Computed values

Q: What does DFT-HSE06 give for Al1 Cd1 Sb1 Se1 (I2$_1$2$_1$2$_1$)?
A: The calculated energy band gap is 1.3 eV.

Q: What does r²SCAN, against HSE06's band edges give for a Pt$_{\mathrm{In}}$ center in orthorhombic AgInS$_2$?
A: The donor ionization energy is 0.98 eV, the acceptor transition level relative to the valence band maximum is 1.19 eV and the ionisation energy of the defect's deepest level with respect to the closer band edge is 0.63 eV.